DFT results

r2SCAN run on Lu2Co7 [R-3m] finished: average partial charge on lutetium by Bader partitioning = 1.53 e, average partial charge on cobalt by Bader partitioning = -0.44 e
r2SCAN run on CoMo2Ti3 [No. 123] finished: minimum titanium–cobalt bond distance d_min = 2.64 Å, minimum titanium–molybdenum bond distance d_min = 2.71 Å